According to r²SCAN, ordered Mg$_{0.25}$Zn$_{0.75}$S (P-43m, #215) has a largest shear thickness coupling k2 of 1.1 %, a largest clamped film e31f of 0.18 C/m² and a largest harvesting figure of 0.5 GPa.